Simulation summary

Y8RuCu2 (space group C2/m), (110) surface, 9.6 Å film; WC; N(E) within ~0.2 eV of E_F 1.215 states/eV per atom
Ca3Pd2Ga3Ge (space group P-62m), (10-10) surface, 18.8 Å film; PBEsol; N(E) within ~0.2 eV of E_F 0.382 states/eV per atom